Calculated properties

Formula	Space group	Functional	Sn 5p orbital occupancy per atom	E_F-referenced center of mass of the occupied Sn 5p partial DOS [eV]
BaRuSn3	I4mm, no. 107	r2SCAN meta-GGA	2.7	-2.43